{"compound": "Pd2Si", "space_group": "P-62m, hexagonal", "system": "palladium-site iron (Fe_Pd), most favorable crystallographically distinct site, rich conditions limited only by the pure elements or spontaneous vacancies, no other intermetallics or compounds included", "method": "r2SCAN", "remark": "not checked against measurements", "Fe impurity formation energy in the Pd-rich limit, referenced to bulk Fe [eV]": 1.21, "Fe impurity formation energy in the Si-rich limit, referenced to bulk Fe [eV]": 0.18}
{"compound": "Ta2N", "space_group": "P-31m, trigonal", "system": "zinc at an interstitial site (Zn_i)", "method": "PBEsol on r2SCAN geometries", "remark": "not checked against measurements; it pushes an atom of N off its site", "E_sol(Zn) vs. bulk Zn [eV]": 5.48}
{"compound": "TaN", "space_group": "P-6m2", "system": "Au on N's site", "method": "RPBE on r2SCAN geometries", "remark": "not checked against measurements; may not be converged with the cell's size", "defect formation energy of dissolved Au, chemical potentials set by bulk Au and N2 [eV]": 10.90}
{"compound": "tantalum interstitial in amorphous Hf41Si11N48", "system": "relaxed from the largest voids, site-averaged", "method": "PBEsol on r2SCAN geometries", "remark": "not checked against measurements; a learned potential made the glass", "E_sol vs. bulk Ta [eV]": 0.23}
{"compound": "Ni2Al3", "space_group": "P-3m1, trigonal", "system": "nickel-site indium (In_Ni)", "method": "optB86b-vdW on r2SCAN geometries", "remark": "not checked against measurements", "In impurity formation energy, referenced to bulk In and bulk Ni [eV]": 2.92}
{"compound": "nickel interstitial in amorphous Si2N2O", "system": "q = -1, EF = Eg/2 above the VBM, average of the lowest-energy sites of all cells", "method": "r2SCAN", "remark": "not checked against measurements; a learned potential made the glass; the guest binds to a flaw of the glass in some cells", "E_sol vs. bulk Ni [eV]": 2.08, "solution energy referenced to the isolated Ni atom [eV]": -2.51}
{"compound": "Ta5N6", "space_group": "P63/mcm", "system": "Rh on N's site", "method": "PBEsol on r2SCAN geometries", "remark": "not checked against measurements", "defect formation energy of dissolved Rh, chemical potentials set by bulk Rh and N2 [eV]": 3.74}
{"compound": "extra Sc atom in porous organosilicate glass (SiCOH) with two methyl groups to three Si", "system": "net charge 0, mean of per-cell minimum-energy sites", "method": "PBEsol on r2SCAN geometries", "remark": "not checked against measurements; the glass is a bond-switching model", "E_sol vs. bulk Sc [eV]": 1.15, "solution energy referenced to the isolated Sc atom [eV]": -3.38}